DFT results

## sample 2 of the a-Ti₀.₃₃(Si,Ge)0.67/Si₀.₅Ge₀.₅ contact stack with B-for-Ge substitution in the amorphous layer (site 1, local environment: 1 Ti, 4 Ge)
HSE06 with spin–orbit coupling results
segregation energy from the bulk: -0.07 eV
shift of the electron barrier: 0.120 eV

## S for Si in the film (site 1, with 2 Ti and 2 Si as neighbours) at a contact of amorphous Ti0.50Si0.50 on Si, wide sample 9
HSE06 (VASP, unrelaxed) results
segregation energy from the bulk: -1.75 eV
shift of the electron barrier: -0.101 eV

## oxygen chemisorbed on a one-atom-thick aluminum overlayer on silver on the (111) face of gold
the mean of r2SCAN and BEEF-vdW results
O adsorption energy at 1/4 ML: -4.39 eV
upright O vibration at 1/4 ML: 321 cm⁻¹
energy of swapping the top two layers under oxygen: 1.9 eV/atom

## chemisorbed oxygen on Pd(111) dosed at 700 K with 1 L of O₂
PET-MAD (a learned potential) results
adsorption energy of the last O atoms: -2.23 eV
mean O adsorption energy: -2.21 eV

## Si hopping along Si⁴⁺-S(for O)-Si⁴⁺ in amorphous SiO2, model B (across 9: Si-O-Si 129°) at -3.9% strain with charge +1
HSE06 (CP2K, on relaxed structures, arrangements: 3) results
energy change in the hop: 0.230 eV

## insertion of GeFCl into the H₃C–SiH₃ bond
CCSD(T) at the basis limit results
insertion barrier: 178.24 kJ/mol
reaction energy: -47.01 kJ/mol
singlet-triplet gap of the attacker: 315.27 kJ/mol

## insertion of AlH into the H₃Si–OH bond
MP2 (PySCF, basis: jun-cc-pV(Q+d)Z) results
reaction energy: -176.94 kJ/mol

## a Σ3(112) grain boundary in Mo with O in hole 1 and O in hole 3
r2SCAN meta-GGA results
excess volume: 1.14 Å
specific resistance: 2.954 fΩ m²

## chemisorbed oxygen on Rh(111) dosed at 250 K with 1000 L of O₂
kinetic Monte Carlo on r2SCAN (VASP) results
oxygen coverage: 0.49 ML

## chemisorbed oxygen on Co(0001) dosed at 300 K with 3 L of O₂
kinetic Monte Carlo on the mean of r2SCAN and BEEF-vdW results
remark: a bulk oxide is more stable
oxygen coverage: 0.31 ML

## O/Sc(0001) (ε = +0.7%)
HSE06 (our DFT code, free layers: 2, k points: 12, layers: 4) results
O adsorption energy at 1/4 ML: -6.86 eV
change in work function at 1/4 ML: -0.21 eV

## O/Nb(110) (ε = -2%)
BEEF-vdW (Quantum ESPRESSO, free layers: 2, k points: 12, layers: 4) results
O adsorption energy at 1/4 ML: -4.51 eV
change in work function at 1/4 ML: 0.06 eV